DFT results

Crystal	Symmetry	Method	Depth of the hole polaron level [eV]	Self-trapping energy E_ST of a hole [eV]
Cs₂Li₂TiO₄	P1̄	r2SCAN	1.52	0.60
Sr₄(CN₂)N₂	Pnma	r2SCAN	0.66	0.26